First-principles data

Crystal & Space group & System & Functional & Remark & Defect formation enthalpy with the Fermi energy at midgap [eV] & Defect charge state q (E$_{F}$ at midgap) [e] \\
\hline
InAlP2 & P-4m2 & Ca on Al's site, with the pure elements as reservoirs & rev-vdW-DF2 with HSE06 band edges & not converged with the cell's size; not checked against measurements & 0.37 & -1 \\